rev-vdW-DF2 gives an ordered monolayer of the thiol C18H38S (R-SH → RS* + ½ H2, R = octadecyl) on clean Ta-terminated θ-TaN(0001) (3.84 molecules/nm², 2 per cell) (remark: this kind of calculation missed its lab check) a film thickness from the topmost atom of the uncoated substrate to the topmost atom of the monolayer, ignoring hydrogen of 17.3 Å.

a mean-field microkinetic model on r2SCAN+rVV10//rev-vdW-DF2 (worse than guessing on published processes) gives thermal ALD of ZrAl3 on Al-terminated D023-ZrAl3(110) from Zr(CH3O)(MeCp)2(CH3), then Al(CH3CH(CH2)CH3)3 (doses: 10 Pa for 2 s then 100 Pa for 10 s, with 5 s purges) (remark: this model missed its lab check; the model has no sink for the precursor's carbon, so any that stays limits growth; no growth of ZrAl3, with solid Al2O3 favoured; that may be false, as this functional puts deposition too far uphill; the co-reactant alone keeps depositing its own metal) a net Al deposition per ALD cycle at 100 °C of 0.28 atoms/nm² and a net Zr deposition per ALD cycle at 100 °C of 0.00 atoms/nm².

r2SCAN on r2SCAN+rVV10 geometries predicts that HfS2 (P-3m1) with Cl on 5.56% of the S sites (1.7×10²¹ cm⁻³) (bulk layered crystal, periodic array of neutral dopants, at the undoped r2SCAN+rVV10 lattice, no spin-orbit coupling) (remark: not checked against measurements) has an rms electron–defect scattering matrix element of the dopant multiplied by supercell volume Ω, for q = 0.76 Å⁻¹ at 0.17 eV from the conduction band edge of 17 eV Å³.

LAK with a full core hole on r2SCAN geometries gives an O atom (neighbours Ga at 1.82 Å (which has 4 O), Ga at 1.91 Å (4 O), Ga at 2.06 Å (6 O); 2.67 Å from the defect) at an O vacancy (charge 0; the missing O was bonded to 3 Ga; nearest metals Ga at 1.6 Å, Ga at 1.6 Å, Ga at 2.3 Å, Ga at 3.3 Å and Ga at 3.7 Å) in non-crystalline Ga-Zn oxide of metal composition Ga:Zn = 5:1 (remark: such values missed their lab check; a learned potential made the glass) an O K-edge XAS onset shift vs. the same atom in the defect-free structure of -0.27 eV and an O K-edge absorption centroid shift relative to the same atom without the defect of -0.02 eV.

r2SCAN predicts that magnesium substituting for indium neighboring nitrogen substituting for phosphorus in InP (charge -1, C3v symmetry, local vibrational mode: the 3rd highest of 4, in a phonon gap) (remark: its lab check passed, but had no case like this) has a harmonic ¹⁴N → ¹⁵N isotope shift for the defect N atom of -0.4 cm-1 and a Δω_harm (²⁴Mg → ²⁶Mg at the defect Mg) of -4.0 cm-1.

r2SCAN+rVV10 gives an individual Ni adatom on Au(111) at +1.5% (tensile) in-plane biaxial strain a minimum adatom–Au distance at the TS of the lowest-barrier hop of 2.43 Å, a Δz from the clean surface's topmost atom, at the saddle point of the hop with the lowest activation energy of 1.64 Å, a net atomic charge from Bader analysis at the saddle of the easiest hop of 0.40 e and an absolute Hirshfeld spin moment of the adatom at the saddle point of the easiest hop of 1.12 μB.

r2SCAN+rVV10 gives non-polar orthorhombic (Pbcn) HfO2 with Be on 3.12% of the cation sites and compensating vacancies on 1.56% of the O sites (clamped to the polar phase's (001) plane at 0% biaxial strain, in its own lowest orientation, one quasi-random Hf31BeO63 cell) (remark: not checked against measurements) an energy difference from the polar Pca2_1 film, E − E_film(Pca2_1) of 83.7 meV per formula unit.

HSE06 on r2SCAN geometries gives C-doped cubic BN (F-43m) with 1.56% of the N sites substituted (1.3×10²¹ cm⁻³) (non-SOC calculation, ordered array of charge-neutral dopants, undoped r2SCAN cell parameters, dopant point group 3m) (remark: not checked against measurements; another form is close in energy, and other methods may prefer it) a doping-induced energy shift of the lowest VBM sublevel, minority spin of -0.210 eV, a spectral weight of the lowest-energy component of the split valence band maximum in the minority-spin channel of 25 %, a shift of the second-lowest minority-spin VBM-derived level upon doping of 0.128 eV, a minority-spin spectral weight of the second-lowest VBM sublevel of 60 %, a doping shift of the third-lowest component of the split valence band edge, minority spin of 1.575 eV and a spectral weight, third-lowest split VBM level, minority spin of 8 %.

PBEsol on r2SCAN geometries predicts that gallium substituting for nitrogen in V2N [P-31m, no. 162] (energetically preferred site among the inequivalent ones) (remark: not checked against measurements) has an E_sol(Ga) vs. bulk Ga and N2 of 7.05 eV.

LAK ΔSCF on r2SCAN geometries predicts that an O atom (neighbours Zn at 1.98 Å (which has 4 O), Zn at 2.09 Å (4 O), In at 2.10 Å (4 O), Zn at 2.13 Å (3 O); 2.38 Å from the defect) at an O vacancy with one H 2.5 Å away (charge -1; as H on metal; the missing O was bonded to 1 In and 3 Zn; the metals nearest to the vacant site are In at 1.6 Å, Zn at 1.8 Å, Zn at 1.8 Å, Zn at 2.1 Å and In at 3.4 Å) in amorphous In-Zn oxide (In:Zn = 1:2) (remark: not checked against measurements; a learned potential made the glass; it may ionize in a larger cell; metals trap two of the electrons, and in HSE06 such forms are almost never as stable as charge +1; without the cell's charged background, about 0.2 eV higher per unit of positive charge) has an O 1s chemical shift in binding energy, referenced to the average of all O sites in the defect-free film of 0.02 eV.

rev-vdW-DF2 gives CO adsorbed on Al-terminated NiAl(100) a zero-point energy change on adsorption (ΔZPE) of 0.05 eV, a net adsorbate charge (Bader partitioning of the electron density) of -2.64 e, a Δφ on adsorption at 1.0 nm² per adsorbate of 0.11 eV and a wavenumber of the stiffest harmonic adsorbate mode of 838 cm-1.

HSE06 gives hafnium substituting for aluminum neighboring interstitial nitrogen in AlN (charge +1, spin 1/2, about C1 symmetry, nucleus: Al with 4 N at 1.86 to 1.93 Å, 2.35 Å from the atom with the most spin) (remark: the isotropic part lacks core polarization) an isotropic component of the aluminum-27 hyperfine interaction of 21.7 MHz and a ²⁷Al dipolar hyperfine coupling b (A_∥ = a_iso + 2b) of 4.51 MHz.

RPBE on r2SCAN geometries gives antimony hopping between interstitial positions in Ti3SiC2 [P6_3/mmc, no. 194] (remark: not checked against measurements; a lower path may be missing) an in-plane migration barrier, (001) plane of 1.52 eV and a transition-state solution energy of Sb, highest saddle, vs. elemental bulk Sb of 3.06 eV.

LAK ΔSCF on r2SCAN geometries predicts that an O atom (bonded to 1 Al at 1.78 Å, 2 Mo at 2.02 to 2.15 Å and 1 La at 2.35 Å; bonded to the added La; 1.4 Å outside the electrode's outer plane) at La on Mo's site (0.6 Å outside the electrode's outer plane) in a stack of amorphous Al2O3 sandwiched between Mo(110) electrodes with 6.2 additional O atoms/nm² (remark: atoms' shifts narrowly missed their lab check; one small model of the interface; the stack has a lower, rebuilt form) has an E_B(O 1s, with defect) − E_B(O 1s, same atom without defect) of -0.05 eV.

r2SCAN predicts that Cl on C's site next to Mg on Si's site in 4H-SiC [P63mc] (4H polytype, charge 0, C1 symmetry, atom: the defect's Mg, with 3 C and 1 Cl as neighbours) has an on-site force constant along the stiffest axis (all other atoms fixed) of 18.2 eV/Å², a self-force constant along the middle principal axis with the rest of the lattice frozen of 17.4 eV/Å² and a lowest eigenvalue of the single-atom Hessian (all other atoms frozen) of 10.9 eV/Å².

HSE06 gives an interstitial titanium atom in ordered Mg0.75Cd0.25Te [P-43m, no. 215] (alloy with an ordered atomic arrangement) (remark: a lower state may be missing; a charge may not be stable; a further charge may be stable; this method missed its lab check) a max. stable charge state q of 3 e.

harmonic transition-state theory on RPBE//rev-vdW-DF2 predicts that the reaction Rh(CH2CHCHCH2)(Cp)* + O* → Rh(Cp)* + CH2CHCHCH2O* on Rh(111) (remark: an adsorbate's ring lies on the surface, and has nearly left its metal; DFT didn't follow the whole path) has a base-10 logarithm of the per-site forward rate constant in s⁻¹ at 200 °C and unit coverages of -14.2, a base-10 logarithm of the per-site forward rate constant in s⁻¹ at 300 °C and unit coverages of -9.6 and a base-10 logarithm of the per-site forward rate constant in s⁻¹ at 400 °C and unit coverages of -6.3.

r2SCAN ΔSCF on r2SCAN+rVV10 geometries gives an O atom (bonded to O and 2 Ti of the surface) of adsorbed atomic O on clean (101) face of TiO2 in the anatase structure (adsorbed at a surface density of 0.86 × 10¹⁴ per cm²) a binding energy E_b of the oxygen 1s level with respect to the vacuum level of the surface without adsorbates (calibrated to one measured line) of 538.07 eV, an O 1s chemical shift referenced to the substrate's own O 1s line of 2.48 eV, an initial-state contribution to the substrate-referenced oxygen 1s binding-energy shift of 2.03 eV and a final-state term of ΔE_B(O 1s) relative to the substrate peak of 0.45 eV.

rev-vdW-DF2 gives the reaction SiH3Cl* → SiH3* + Cl* on Si-terminated TaSi2(10-12) precovered with 11.8 Si per nm² (1.53 nm² cell) (remark: not checked against measurements) a reaction energy for separately adsorbed reactants and products of -1.08 eV.

rev-vdW-DF2 on r2SCAN+rVV10 geometries gives the reaction As-As + HCl → As-Cl + H-As of one molecule with one As-As bond in amorphous phase of As2Se3 (min. found across such bonds) (remark: the same calculation in r2SCAN+rVV10 missed its lab check on reaction energies; a learned potential made the glass) a ΔE_rxn (vs. free molecule + empty glass, negative = favourable) of -0.16 eV.

HSE06 on r2SCAN geometries gives an O atom (bonded to 2 In and 2 Zn; 2.98 Å from the defect) at interstitial H (charge +1; as a hydroxyl; nearest metals Zn at 2.3 Å, Zn at 2.4 Å, In at 2.6 Å, In at 2.8 Å and In at 2.9 Å) in non-crystalline In-Zn oxide of metal composition In:Zn = 1:3 (remark: such values missed their lab check; a learned potential made the glass) a C_Q(¹⁷O) of -2.34 MHz.

PBE0-D3(BJ)//ωB97X-D3(BJ) gives the gas-phase proton-transfer reaction MoCl3I + HI → MoCl2I2 + HCl (remark: the same calculation in ωB97M-V missed its lab check on activation energies; part of the path wasn't followed, so the barrier may be higher) an enthalpy barrier at 298 K with respect to the free reactants on the triplet potential energy surface of 31.9 kJ/mol.

ωB97M-V//ωB97X-D3(BJ) gives the product complex of the gas-phase protolysis Ni(CH2CHCH2)2 + PH3 → Ni(CH2CHCH2)(PH2) + CH3CHCH2 (singlet) (remark: not checked against measurements) a 298 K enthalpy referenced to the isolated reactants of -46.8 kJ/mol.

HSE06 ΔSCF on r2SCAN+rVV10 geometries gives an Al atom (bonded to 3 C, and to N of the surface) of intact adsorbed AlMe3 on β-Si3N4(10-10) with 4.5 NH2 and 4.5 NH per nm² (coverage 0.76 per nm²) (remark: its lab check passed, but had no case like this; its calibration, in a metal, may not carry over) a binding energy E_b of the aluminum 2p3/2 level with respect to the vacuum level of the surface without adsorbates (calibrated to one measured line) of 76.45 eV.